Within r2SCAN meta-GGA, P on Si's site next to interstitial F in 4H-SiC (P63mc) (4H polytype, charge 0, Cs symmetry) (remark: further local modes may be missing) is found to have a mean separation of the defect's phosphorus atom from 4 neighbouring carbon atoms of 1.835 angstrom, a mean separation of the defect's fluorine atom from 3 neighbouring silicon atoms of 1.871 angstrom and a total spin magnetic moment of 0 μ_B.